- Hg3S2F2 (I213), ion: F, by: vacancy, directions: 1: r2SCAN (on a learned potential's structures, which DFT didn't relax again where its forces were small, with any size correction from that potential's own relaxations) migration barrier for vacancy-mediated F diffusion 0.31 eV